Calculated properties

We ran LC-ωPBE-D3(BJ)/SMD//B3LYP-D4 on the ring opening of Si(OH)2O(SiH2O) (a cluster model for strained SiO2) by HF in water at the Si–O bond of Si(OH)2-O (3 further explicit waters, etchant at 1 mol/L, associative path) (remark: this method missed its lab check; the change with temperature is unreliable) and found that its log10 of the Eyring rate constant per bond (s⁻¹) at 80 °C and 1 M etchant is 6.5.